Crystal, Symmetry, Case, Functional, Remark, γ_surf [J/m²]
Ag3LiCl4, I-42m, "(100) surface, film 14.5 angstroms in thickness", MACE-MPA-0+D3(BJ) (machine-learned potential), -, 0.4
NiRuY2, Fm-3m, "(110) surface, film 4.7 angstroms in thickness", r2SCAN+rVV10, -, 1.5
Pd4NiIn5, P4/mmm, "(110) surface, 9.0 Å film", r2SCAN meta-GGA, -, 0.9
LaN2, C2/c, "(010) surface, film 6.1 angstroms in thickness", optPBE-vdW, doubtful: it includes the strain energy of another functional's geometry, 1.2
Y6AsSb5, C2/m, "(010) surface, film 6.4 angstroms in thickness", DFT (PBEsol), -, 1.2
Ru5Zr4Sc, P4/mmm, "(110) surface, film 9.1 angstroms in thickness", vdW-DF-cx, doubtful: it includes the strain energy of another functional's geometry, 2.6
ordered InP0.8Sb0.2, Imm2, "(100) surface, film 8.5 angstroms in thickness", DFT (PBEsol), -, 0.6
Y3C2, P-3m1, "(11-20) surface, film 7.2 angstroms in thickness", SG4, doubtful: it includes the strain energy of another functional's geometry, 1.5
CuCs5As2, R-3m, "(10-10) surface, film 5.3 angstroms in thickness", r2SCAN+D3(BJ)-ATM, doubtful: it includes the strain energy of another functional's geometry, 0.3
GaZr2C, R3m, "(11-20) surface, film 8.2 angstroms in thickness", DFT (PBEsol), -, 2.0
TaHfVC3, I4mm, "(100) surface, film 7.8 angstroms in thickness", HSE06 hybrid DFT, doubtful: it includes the strain energy of another functional's geometry, 3.2
K2CsAt3, P-3m1, "(10-10) surface, film 18.1 angstroms in thickness", PET-MAD-S 1.6+D3(BJ) (machine-learned potential), -, 0.3
NiV8, I4/mmm, "(100) surface, film 8.7 angstroms in thickness", r2SCAN meta-GGA, "doubtful: the cells may be in different spin or electronic states, so their differences needn't come from the stated change", 3.1
Co3Zr2Si4, Cmce, "(110) surface, film 4.8 angstroms in thickness", DFT (PBEsol), -, 2.5
In2Te, C2/m, "(001) surface, 12.4 Å film", HSE06 hybrid DFT, doubtful: it includes the strain energy of another functional's geometry, -0.1
VMoCr2N4, P-6m2, "(11-20) surface, film 5.5 angstroms in thickness", HSE06 hybrid DFT, doubtful: it includes the strain energy of another functional's geometry, 2.9
triclinic IrTe2, -, "(100) surface, film 9.1 angstroms in thickness", optB88-vdW, doubtful: it includes the strain energy of another functional's geometry, 1.0
Au6SrBa2, P6/mmm, "(10-10) surface, film 7.1 angstroms in thickness", r2SCAN+SOC, doubtful: it includes the strain energy of another functional's geometry, 0.8
GaRhSb, F-43m, "(110) surface, film 10.8 angstroms in thickness", DFT (PBEsol), -, 1.0
CuAgYLa, F-43m, "(110) surface, film 10.2 angstroms in thickness", PET-OMAD-S (machine-learned potential), -, 0.8
ordered Mg0.4Zn0.6Se, I-4m2, "(100) surface, film 6.1 angstroms in thickness", WC, doubtful: it includes the strain energy of another functional's geometry, 0.5
HfGeO4, P4/nbm, "(100) surface, film 7.6 angstroms in thickness", DFT (PBEsol), -, 1.1
AgBO2, C2/c, "(001) surface, film 5.7 angstroms in thickness", r2SCAN+rVV10, doubtful: it includes the strain energy of another functional's geometry, 0.8
Mn2GdSi2, I4/mmm, "(100) surface, film 7.7 angstroms in thickness", r2SCAN meta-GGA, doubtful, 1.7